Calculated properties

Q: What does DFT-r2SCAN give for MnCoB (space group Ima2)?
A: The heat of formation is -0.3 eV per atom.

Q: What does DFT-PBE give for CaIrF7 (space group C2/m)?
A: The heat of formation is -2.3 eV per atom.

Q: What does r2SCAN+rVV10 give for SnKCsI (space group F$\bar{4}$3m, No. 216)?
A: The heat of formation is -1.0 eV per atom.

When Li2SiO3 (Cmc21) is measured, the formation enthalpy is -1648.1 kJ/mol (298 K).
Task: estimate the r2SCAN0 result for lithium metasilicate (space group Cmc2$_1$, No. 36).
Answer: heat of formation -2.8 eV per atom